First-principles data

HgGeBr6, sheet
functional: PBE+D3
electron affinity χ: 5.3 eV

LiBeAs [P4/nmm], neutral Li vacancy, 48-atom cell, from the pure elements
functional: r2SCAN meta-GGA
remark: doubtful: it includes the strain energy of another functional's geometry
defect formation energy: 1.6 eV

(11-20)-oriented TiCrC2 surface [R-3m], 4.4-Å-thick slab
functional: r2SCAN+rVV10
electron work function: 4.4 eV

CuAl3 [P4/mmm], Cd(Al) (next to 12 Al), 1/24 substitution
functional: DFT-LDA
remark: doubtful: it includes the strain energy of another functional's geometry
ΔE_sub: 0.7 eV

Td-tungsten ditelluride
functional: PBE+D3(BJ)
average DOS within approximately ±0.4 eV of the Fermi level: 0.290 states/eV per atom

germanium nitride (Ge3N4) [I-43d]
functional: DFT (PBEsol)
remark: doubtful
formation enthalpy: -0.1 eV per atom
measured: Ge3N4 (phase not stated): formation enthalpy -63 kJ/mol

(11-20)-oriented KCaCO3F surface [P-6m2], 5.2-Å-thick slab
functional: SevenNet-0 (machine-learned potential)
E_surf: 0.4 J m⁻²

Ca6N2BiSb [Fm-3m]
functional: optB88-vdW
V/N: 23 Å³/atom

K2Sn2CTe [P3m1]
functional: DFT (PBEsol)
formation enthalpy: 0.2 eV per atom

LaSb2As3 [Amm2], Sn(As) (next to 6 Sb), (10-10) biaxial strain ε∥ = +1.5% (ordered-cell indexing), 16.7% Sn
functional: DFT (PBE)
average DOS within approximately ±0.4 eV of the Fermi level: 0.467 states/eV per atom

ordered Ta0.5Nb0.5P [Imm2], P(i)⁰, 32-site supercell
functional: r2SCAN meta-GGA
average DOS within approximately ±0.4 eV of the Fermi level: 0.316 states/eV per atom

WAlN2 [P3m1], Co(Al), Co doping level: 11.1%
functional: DFT (PBEsol)
cell parameter a: 2.978 Å
cell length c: 5.721 Å
mean dopant–neighbour distance over the 4 closest atoms: 1.844 Å
per-atom volume change ΔV/V0: -0.458 %

(0001)-oriented Ru3Ga surface [P63/mmc], 4.4-Å-thick slab
functional: SevenNet-l3i5 (machine-learned potential)
E_surf: 2.0 J m⁻²

Ba3Al2Si2, film, in (010) orientation,, roughly 10 angstroms thick
functional: DFT (PBE)
cell parameter a: 4.306 Å
length of lattice vector b: 20.05 Å
nearest-neighbor distance averaged over all atoms: 2.882 Å
thickness d from the bottommost to the topmost atom: 8.371 Å

ordered Ta0.25Nb0.75Al3 [Pmmm], Ti(Nb) (site 2 of 2), 1/6 substitution
functional: DFT (PBE)
cell parameter a: 3.851 Å
length of lattice vector b: 7.701 Å
cell length c: 8.621 Å
mean dopant–neighbour distance over the 12 closest atoms: 2.821 Å
per-atom volume change ΔV/V0: -0.031 %

ordered VW0.5Mo0.5S4 [Pmm2]
functional: TPSS
remark: doubtful: the average over energy may be far from the value at the Fermi level itself, and can even change the other way
average DOS within approximately ±0.4 eV of the Fermi level: 0.449 states/eV per atom